[r2SCAN on HSE06 geometries] wurtzite GaN, substitutional Si on the N site (Si_N), charge 0, spin 1/2, about C1 symmetry, nucleus: Ga with 4 N at 1.92 to 1.95 Å, 5.0 Å from the atom with the most spin: nuclear quadrupole coupling constant (NQCC) of gallium-69 = -7.21 MHz, atomic spin population (Voronoi partitioning) = 0.006 electrons